Computed values

Cu3Au-type InZr$_{3}$ was studied in r²SCAN, where its coherence length without defects in r2SCAN equals 902 nm, its London penetration depth without defects in r2SCAN equals 63 nm, its product of λ and the phonons' mean square energy equals 112.2 meV² and its logarithmic mean energy of the phonons that couple in r2SCAN equals 14.5 meV.

ErNiRu (Imma, #74) was studied in r²SCAN, where its coherence length without defects in r2SCAN equals 546 nm, its London penetration depth without defects in r2SCAN equals 57 nm, its product of λ and the phonons' mean square energy in r2SCAN equals 144 meV² and its logarithmic mean energy of the phonons that couple in r2SCAN equals 15.3 meV.

Ca$_{3}$Sn$_{5}$ (Cmcm, #63) was studied in r²SCAN, where its coherence length without defects in r2SCAN equals 578 nm, its London penetration depth without defects in r2SCAN equals 75 nm, its product of λ and the phonons' mean square energy equals 71.5 meV² and its logarithmic mean energy of the phonons that couple in r2SCAN equals 9.6 meV.